First-principles data

Within DFT (r2SCAN), the Cl-on-Ru substitutional defect at a CsCl-type RuAl Σ5 (310)[001] symmetric tilt CSL boundary (solute coverage 1.18 atoms/nm²) (remark: not checked against measurements) is found to have a segregation energy from the same sort of site in bulk RuAl (negative if bound) at the most stable site of -1.83 eV.